First-principles data

BeZnO2 in I-42d, temperature: 300, bands: hse06, carriers: electrons, doping: 19 by AMSET (r²SCAN's bands fitted to HSE06's, without spin-orbit coupling) => n-type carrier mobility at 300 K computed with AMSET 171 cm²/Vs, electron mobility μ_e at 300 K along the second-highest-mobility axis (AMSET) 171 cm²/Vs, POP share of the total electron scattering rate at 300 K (pure crystal) 87 %, polar optical phonon scattering rate of electrons in the pure crystal at 300 K 22.4 per ps, AMSET-calculated mobility at 300 K for an electron concentration of 10¹⁹ cm⁻³ 96 cm²/Vs, n-type electrical conductivity from AMSET at a carrier density of 10¹⁹ cm⁻³ and T = 300 K 153 S/cm
InTe in P6_3/mmc, temperature: 300, bands: hse06, carriers: electrons, doping: 19 by AMSET without the carriers' screening of phonons (r²SCAN's bands fitted to HSE06's, with spin-orbit coupling) => n-type carrier mobility at 300 K computed with AMSET 223 cm²/Vs, electron mobility μ_e at 300 K along the second-highest-mobility axis (AMSET) 203 cm²/Vs, POP share of the total electron scattering rate at 300 K (pure crystal) 96 %, polar optical phonon scattering rate of electrons in the pure crystal at 300 K 27.5 per ps, AMSET-calculated mobility at 300 K for an electron concentration of 10¹⁹ cm⁻³ 136 cm²/Vs, n-type electrical conductivity from AMSET at a carrier density of 10¹⁹ cm⁻³ and T = 300 K 218 S/cm
Cd2TeSe in P-4m2, temperature: 300, bands: hse06, carriers: electrons, doping: 19 by AMSET (r²SCAN's bands fitted to HSE06's, with spin-orbit coupling) => n-type carrier mobility at 300 K computed with AMSET 520 cm²/Vs, electron mobility μ_e at 300 K along the second-highest-mobility axis (AMSET) 515 cm²/Vs, POP share of the total electron scattering rate at 300 K (pure crystal) 97 %, polar optical phonon scattering rate of electrons in the pure crystal at 300 K 29.9 per ps, AMSET-calculated mobility at 300 K for an electron concentration of 10¹⁹ cm⁻³ 523 cm²/Vs, n-type electrical conductivity from AMSET at a carrier density of 10¹⁹ cm⁻³ and T = 300 K 838 S/cm
Ba2NF in R-3m, temperature: 300, carriers: electrons, doping: 19 by AMSET in r²SCAN with spin-orbit coupling => n-type carrier mobility at 300 K computed with AMSET 18 cm²/Vs, AMSET thermopower at n = 10¹⁹ cm⁻³ and T = 300 K -270 uV/K, maximum n-type power factor at 300 K (AMSET) 19.2 μW/(cm K²)